a collision-limit estimate on r²SCAN-D4//PBE0-D3(BJ) gives the gas-phase reaction WCl(OiPr)5 → W(OiPr)5 + Cl (remark: not checked against measurements) a log10 of an upper bound on the high-pressure rate constant in s⁻¹ (200 °C) of -23.3, a log10 of an upper bound on the high-pressure rate constant in s⁻¹ (300 °C) of -16.1 and a log10 of an upper bound on the high-pressure rate constant in s⁻¹ (400 °C) of -11.1.

a collision-limit estimate on ωB97M(2)//PBE0-D3(BJ) gives the gas-phase reaction YCp2(hmds) → YCp2 + hmds (hmds: bis(trimethylsilyl)amido) (remark: not checked against measurements) a log10 of an upper bound on the high-pressure rate constant in s⁻¹ (200 °C) of -30.4, a log10 of an upper bound on the high-pressure rate constant in s⁻¹ (300 °C) of -21.3 and a log10 of an upper bound on the high-pressure rate constant in s⁻¹ (400 °C) of -14.9.

a collision-limit estimate on PBE0-D3(BJ) predicts that the gas-phase reaction [Mo(OEt)5]2 → 2 Mo(OEt)5 (remark: not checked against measurements; a ground state's spin is unsure) has a log10 of an upper bound on the high-pressure rate constant in s⁻¹ (200 °C) of 10.0 and a log10 of an upper bound on the high-pressure rate constant in s⁻¹ (300 °C) of 12.0.

a collision-limit estimate on ωB97M-V//PBE0-D3(BJ) predicts that the gas-phase reaction MoOF3 → MoF3 + O (remark: not checked against measurements) has a log10 of an upper bound on the high-pressure rate constant in s⁻¹ (200 °C) of -45.9, a log10 of an upper bound on the high-pressure rate constant in s⁻¹ (300 °C) of -34.9 and a log10 of an upper bound on the high-pressure rate constant in s⁻¹ (400 °C) of -27.3.

a collision-limit estimate on ωB97M-V//PBE0-D3(BJ) gives the gas-phase reaction VI2 → VI + I (remark: not checked against measurements; unsure, as CCSD(T) disagrees) a log10 of an upper bound on the high-pressure rate constant in s⁻¹ (200 °C) of -16.8, a log10 of an upper bound on the high-pressure rate constant in s⁻¹ (300 °C) of -11.0 and a log10 of an upper bound on the high-pressure rate constant in s⁻¹ (400 °C) of -6.8.

a collision-limit estimate on ωB97M(2)//PBE0-D3(BJ) predicts that the gas-phase reaction Y(MeCp)3 → Y(MeCp)2 + MeCp (remark: not checked against measurements) has a log10 of an upper bound on the high-pressure rate constant in s⁻¹ (200 °C) of -22.5, a log10 of an upper bound on the high-pressure rate constant in s⁻¹ (300 °C) of -14.9 and a log10 of an upper bound on the high-pressure rate constant in s⁻¹ (400 °C) of -9.5.

a collision-limit estimate on ωB97M(2)//PBE0-D3(BJ) predicts that the gas-phase reaction [In(SH)3]2 → 2 In(SH)3 (remark: not checked against measurements) has a log10 of an upper bound on the high-pressure rate constant in s⁻¹ (200 °C) of 5.4, a log10 of an upper bound on the high-pressure rate constant in s⁻¹ (300 °C) of 7.7 and a log10 of an upper bound on the high-pressure rate constant in s⁻¹ (400 °C) of 9.3.

a collision-limit estimate on CCSD(T)//PBE0-D3(BJ) gives the gas-phase reaction SiMe3(OEt) → SiMe2(OEt) + Me (remark: not checked against measurements) a log10 of an upper bound on the high-pressure rate constant in s⁻¹ (200 °C) of -23.9, a log10 of an upper bound on the high-pressure rate constant in s⁻¹ (300 °C) of -16.5 and a log10 of an upper bound on the high-pressure rate constant in s⁻¹ (400 °C) of -11.2.